DFT results

F7 Hg2 K1 (space group No. 65)
functional: HSE
largest absolute integrated magnetization in any F atomic sphere: 0.33 μB
largest absolute integrated magnetization in any Hg atomic sphere: 0.31 μB

CaTi2O4 (space group I41/a)
functional: r²SCAN+U shifted to the HSE06 gap
long-wavelength refractive index: 2.04
electronic dielectric constant: 4.18
real part of the complex refractive index at 589 nm: 2.17
birefringence in the long-wavelength limit: 0.024
birefringence at 589 nm: 0.001
threshold energy for direct absorption of 1 per micrometer: 2.45 eV

YbIrSi (space group Pnma)
functional: r²SCAN
mean Yb Bader volume: 14.4 Å3
mean Ir Bader volume: 23.7 Å3
mean Si Bader volume: 14.2 Å3

As1 Rh6 Si3 Sr1 (space group No. 187)
functional: r²SCAN
cell volume per atom: 15 Å3/atom

Hf6 Mn1 Ru5 (space group No. 71)
functional: r²SCAN
CIE 1976 lightness: 78
colour parameter a*: 0.00
colour coordinate b*: 3
colour coordinate C* (CIELAB): 3

Ga7 Pt2 Sc1 (space group No. 139)
functional: r²SCAN
formation energy per atom: -0.6 eV atom⁻¹

Al1 Ga1 O4 Zn1 (space group No. 74)
functional: r²SCAN
hole effective mass along b: 1.4 m0
hole effective mass along c: 2.6 m0
m*$_h$,a: 2.6 m0

Bi3 In1 Se6 (space group No. 36)
functional: r²SCAN+rVV10
m*$_{DOS}$ (electrons): 1.4 m0
conduction-band effective DOS at 300 K: 4.1e+19 per cm³
CB1–CB2 separation: 0.00 eV
effective mass of holes: 1.8 m0
hole density-of-states effective mass: 6.4 m0
hole effective density of states (Nv) at 300 K: 4.1e+20 per cm³

H16 N4 O7 P2 (space group No. 15)
functional: r²SCAN+rVV10 shifted to the HSE06 gap
threshold energy for direct absorption of 1 per micrometer: 7.68 eV
theoretical absorption threshold measured from the band-gap energy: 1.13 eV
threshold energy for direct absorption of 10 per micrometer: 8.43 eV
α$_{dir}$(589 nm): 0.00 per μm
η$_{max}$ of an ideal 0.5 μm thick solar cell (direct transitions only): 0.0 %

Ba2 O2 Sb2 Se3 (space group No. 12)
functional: r²SCAN+rVV10
Sb quadrupolar coupling magnitude: 313 MHz
highest Sb NQR frequency: 93.9 MHz
principal component of the electric field gradient at the oxygen site: 8.70 ×10²¹ V/m²
quadrupole asymmetry parameter for oxygen: 0.07
O quadrupolar coupling magnitude: 5.38 MHz
highest O NQR frequency: 1.61 MHz

Br8 H2 Pu1 Tl1 (space group No. 2)
functional: r²SCAN+rVV10
Pugh's ductility index (B/G): 2.65
speed of sound (longitudinal): 1.85 km/s
transverse speed of sound: 0.93 km/s
average sound velocity: 1.04 km/s
characteristic Debye temperature Θ: 98 K
theoretical minimum κ$_L$: 0.21 W/mK

CaZnSi (space group Pnma)
functional: r²SCAN
mean Ca Bader volume: 13.7 Å3
mean Zn Bader volume: 17.9 Å3
mean Si Bader volume: 27.5 Å3

Ca3 Cu2 F2 O4 (space group No. 139)
functional: HSE
largest absolute integrated magnetization in any Cu atomic sphere: 0.66 μB

Ge1 O6 Sr1 Te1 (space group No. 163)
functional: r²SCAN shifted to the HSE06 gap
threshold energy for direct absorption of 1 per micrometer: 5.52 eV
theoretical absorption threshold measured from the band-gap energy: 0.37 eV
threshold energy for direct absorption of 10 per micrometer: 5.98 eV
α$_{dir}$(589 nm): 0.00 per μm
η$_{max}$ of an ideal 0.5 μm thick solar cell (direct transitions only): 0.0 %

Ag1 Ni1 P2 Sr2 (space group No. 187)
functional: r²SCAN
R at λ = 450 nm: 33 %
R at λ = 550 nm: 35 %
R at λ = 633 nm: 30 %
R at λ = 650 nm: 27 %

MgRuIr2Ga4 (space group R-3m)
functional: r²SCAN
Ru 4d projected DOS at the Fermi level (states/eV per Ru atom): 0.55
Ir 5d projected DOS at the Fermi level (states/eV per Ir atom): 0.29
Ga 4s projected DOS at the Fermi level (states/eV per Ga atom): 0.053
Ga 4p projected DOS at the Fermi level (states/eV per Ga atom): 0.13